Computed values

- HgSbI (C2/m): r²SCAN+rVV10 effective electron mass at 7° to the c direction 0.21 m0, m_e* along b 0.42 m0, effective electron mass at 7° to the a* axis 3.7 m0
- TiBr₄ (P2₁/c, no. 14): r²SCAN+rVV10 m_e* along b 8.6 m0, electron effective mass along a direction 5° from [100] 10 m0, electron effective mass in a direction tilted 5 degrees from the perpendicular to the ab plane 39 m0
- BaCaPb2Cl8 (Pmmm): r²SCAN+rVV10 electron effective mass m_e* along the c direction 0.36 m0, electron effective mass m_e* along the a direction 0.37 m0, m_e* along b 0.92 m0
- YAg₃P₂S₈ (C2/c, no. 15): r²SCAN electron effective mass m_e* along the c direction 0.72 m0, m_e* along b 0.79 m0, effective mass of electrons normal to the (100) plane 1.9 m0
- Mn-cordierite (Mn₂Al₄Si₅O₁₈): r²SCAN+U m_e* along b 0.56 m0, electron effective mass m_e* along the a direction 0.57 m0, electron effective mass m_e* along the c direction 0.57 m0
- La₂AcPuO₈ (P2/m, no. 10): r²SCAN electron effective mass in a direction tilted 17 degrees from the perpendicular to the ab plane 3.1 m0, electron effective mass along a direction 17° from [100] 7.6 m0
- Rb₂VBr₄ (I4/mmm, no. 139): r²SCAN+U+rVV10 electron effective mass in the ab plane 0.99 m0
- Li8Bi2PdO10 (C2/m): r²SCAN m_e* along b 0.79 m0, electron effective mass along a direction 18° from [100] 0.95 m0, electron effective mass in a direction tilted 18 degrees from the perpendicular to the ab plane 1.4 m0